We ran r2SCAN on Cu$_2$Ga$_2$SeS$_3$ (C2) (evaluated at temperature T = 300 K) and found that its lattice thermal conductivity (κ$_l$) along [100] is 9.3 W/m·K, its lattice thermal conductivity along the b axis is 8.4 W/m·K and its c-axis lattice thermal conductivity is 9.3 W/m·K.